1. structural model 3 of SiO2 on (001)-oriented Si, Si atom (bonded to 3 Si at 2.35 to 2.46 Å; 2.4 Å from the defect's centre; 2.5 Å into the Si from the interface) at a Si vacancy with added 2 H (charge 0; 3.4 Å into the Si from the interface) in a stack: PBEsol ΔSCF on HSE06 geometries (remark: atoms' shifts narrowly missed their lab check; one small model of the interface; the frozen core made Si's shifts 12% too large in test molecules) Si 2p CLS vs. the average BE inside defect-free Si -0.07 eV, Si 2p initial-state shift with respect to the average binding energy in the interior of the silicon without the defect 0.24 eV, final-state contribution to the Si 2p core-level shift relative to the mean line inside defect-free Si -0.31 eV
2. clean GaAs(110) surface, C atom (bonded to F and 2 C; one of 2 alike) of intact adsorbed hexafluorobutadiene, coverage 0.74 per nm²: r2SCAN ΔSCF on r2SCAN+rVV10 geometries (remark: not checked against measurements; less sure, as electrons probably drifted into a level that the hole pulls down) shift in C 1s binding energy relative to the C with 2 C and F neighbours in gaseous C4F6 -2.29 eV, final-state (screening) part of the C 1s shift (relative to C bonded to 2 C and F in gaseous C4F6) -2.08 eV
3. aminated m-HfO2(001) surface with bridging NH2 and bridging OH coverages of 3.8 and 3.8 nm⁻², respectively, O atom (in CO2; bonded to C, and to Hf of the surface) of reacted CO2 (turned into CH2NO2 (with NH2 from the slab, on Hf)), coverage 0.95 per nm²: PBEsol ΔSCF on r2SCAN+rVV10 geometries (remark: not checked against measurements; the surface is metastable, as it has a lower form; other products may be lower) chemical shift ΔE_b of the oxygen 1s binding energy relative to oxygen bonded to carbon in CO2 vapour -4.97 eV
4. amorphous gallium zinc oxide with an atomic Ga:Zn ratio of 1:1, O atom (neighbours Zn at 1.98 Å (which has 4 O), Zn at 1.98 Å (4 O), Zn at 2.01 Å (4 O), Zn at 2.03 Å (4 O); 2.69 Å from the defect) at an O vacancy (charge +2; the missing O was bonded to 1 Ga and 2 Zn; nearest metals Zn at 1.9 Å, Ga at 2.4 Å, Zn at 2.4 Å, Ga at 2.7 Å and Zn at 2.8 Å): DFT-r2SCAN (remark: such values missed their lab check; a learned potential made the glass) ¹⁷O NMR quadrupolar coupling parameter C_Q -2.20 MHz, quadrupole asymmetry parameter η 0.77
5. gas-phase dissociative ionization e⁻ + NiMe2(tmeda) → NiMe(tmeda) + CH3⁺ + 2 e⁻, tmeda: tetramethylethylenediamine: ωB97M-V//ωB97X-D3(BJ) (remark: not checked against measurements) minimum energy thermochemically required for the reaction at 0 K 11.65 eV
6. ZrSi2 (Cmcm, #63), sulfur trapped by the silicon vacancy, the lowest of the inequivalent Si sites, S next to 8 Si and 4 Zr: DFT-r2SCAN closest S-Si contact 2.73 angstrom, closest S-Zr contact 2.77 angstrom, S offset from the closest perfect-lattice Si position (a vacancy) 0.01 angstrom
7. amorphous SiO2 with 1.4 free OH per nm², etch step (*O)2Si(OH)2 + H2O(g) → (*O)Si(OH)3 + *OH (H2O breaking the Si-O back bond, with a neighbouring group of the surface as the proton's relay; once the site has reacted with 1 H2O), at the Si that starts bonded to O at 1.61, O at 1.63, O at 1.63 and O at 1.64 Å, whose 1.63 Å bond breaks, 1.45 nm² cell: HSE06-D3(BJ)//r2SCAN+rVV10 with a ωB97M-V cluster correction (remark: r2SCAN+rVV10 missed its lab check on barriers; a higher saddle may lie on the way; one patch of a glass that a learned potential made; one site of one small amorphous model; other bonds change too; the saddle covers only a later part of the step; the saddle covers only part of the step; the surface is metastable, as it has a lower form) reverse energy barrier ΔE‡ relative to an intermediate 1.16 eV
8. splitting of Al(C2H5)2* into Al(C2H5)* and C2H5* on the Ni2Al3(10-11) surface with aluminum as the outermost layer: harmonic transition-state theory on r2SCAN+rVV10//rev-vdW-DF2 (remark: the same calculation in rev-vdW-DF2 missed its lab check on barriers; the saddle has no imaginary mode on a rigid slab) lg(k_fwd/s⁻¹) at 200 °C 11.6, lg(k_fwd/s⁻¹) at 300 °C 11.7, lg(k_fwd/s⁻¹) at 400 °C 11.8, log10 of the reverse rate constant in s⁻¹ at 300 °C, per site at unit coverages 6.3